Simulation summary

Ge on Al's site next to a vacancy of N in wurtzite AlN (P63mc) (charge +1, spin 1/2, about Cs symmetry, nucleus: N with 3 Al at 1.89 to 1.91 Å and 1 Ge at 1.93 Å, 1.93 Å from the atom with the most spin) was studied in PBEsol on HSE06 geometries, where its ¹⁴N isotropic hyperfine coupling constant equals 18.5 MHz, its ¹⁴N dipolar HFCC A_dip (A∥ = A_iso + 2A_dip) equals 2.88 MHz, its e²Qq/h (¹⁴N) equals 1.58 MHz and its net unpaired spin inside the atomic Voronoi polyhedron equals 0.060 electrons.